First-principles data

BaNdMn2O6 [P4/mmm] was studied in r²SCAN+U, where its ρλ along the worst axis equals 30.8 ×10⁻¹⁶ Ω m² and its degree of transport spin polarisation equals 100 %.
PtCoGe [P2$_1$/m, No. 11] was studied in DFT-r2SCAN, where its ρλ along the worst axis equals 18.2 ×10⁻¹⁶ Ω m² and its degree of transport spin polarisation equals 63 %.
ScFeGa5 [P4/mmm] was studied in DFT-r2SCAN, where its ρλ along the worst axis equals 30.0 ×10⁻¹⁶ Ω m².
Al$_9$Cu$_2$Ba [I4$_1$/amd, No. 141] was studied in DFT-r2SCAN, where its ρλ along the worst axis equals 20.5 ×10⁻¹⁶ Ω m².